Sc₄ZrRu₅ in P4/mmm, No. 123 | MS1 | density of states within about 0.2 eV of the Fermi level 0.636 states/eV per atom
ordered FeGe₀.₅Si₀.₅(110) slab in P4/mmm, No. 123, 3.9 Å thick | PBEsol | density of states within about 0.2 eV of the Fermi level 1.142 states/eV per atom | spin polarisation near the Fermi level -53.77 % | largest spin moment on one atom 1.499 μB
ordered Mg₂.₅Zn₀.₅Ag₂ in P4/mmm, No. 123 | PBEsol | density of states within about 0.2 eV of the Fermi level 0.253 states/eV per atom
Rh8Pt in I4/mmm, (100) surface, 8.1 Å film | r²SCAN | density of states within about 0.2 eV of the Fermi level 1.629 states/eV per atom
V3CoNi2Si3 in P3m1, (11-20) surface, 7.4 Å film | r2SCAN+rVV10 | density of states within about 0.2 eV of the Fermi level 0.699 states/eV per atom
V9Ir in C2/m | PBEsol | density of states within about 0.2 eV of the Fermi level 1.152 states/eV per atom
ScTaN₂(112̄0) slab in P6₃/mmc, No. 194, 6.1 Å thick | PBEsol | density of states within about 0.2 eV of the Fermi level 0.316 states/eV per atom
ZrTiSiGe(010) slab in Pm, No. 6, 5.5 Å thick | r²SCAN (remark: doubtful) | density of states within about 0.2 eV of the Fermi level 0.327 states/eV per atom
SrRuGa in P4/nmm | LDA | density of states within about 0.2 eV of the Fermi level 0.687 states/eV per atom
Zr₆IrCu₅(010) slab in Cmmm, No. 65, 13.6 Å thick | r2SCAN+SOC | density of states within about 0.2 eV of the Fermi level 0.943 states/eV per atom
CrB-type TiB(100) slab, 9.8 Å thick | LDA | density of states within about 0.2 eV of the Fermi level 0.574 states/eV per atom
PtNi2CuAl2 in P4mm | WC | density of states within about 0.2 eV of the Fermi level 0.476 states/eV per atom
Ti5AuIn4 in P4/mmm, (101) surface, 11.7 Å film | r²SCAN | density of states within about 0.2 eV of the Fermi level 0.913 states/eV per atom
TaNiB in Cmcm, (001) surface, 4.6 Å film | r²SCAN (remark: doubtful) | density of states within about 0.2 eV of the Fermi level 0.790 states/eV per atom
Y₅Ru₄Ga(101) slab in P4/mmm, No. 123, 13.3 Å thick | r2SCAN+SOC (remark: doubtful) | density of states within about 0.2 eV of the Fermi level 0.617 states/eV per atom
PdNiSn₂(112̄0) slab in P3̄m1, No. 164, 8.0 Å thick | HSE06 | density of states within about 0.2 eV of the Fermi level 0.487 states/eV per atom